BL GaTe by r2SCAN+rVV10 → normal stiffness 29.1 GPa/nm, shear stiffness per unit area 15.5 GPa/nm, interlayer distance between facing atomic planes 2.245 Å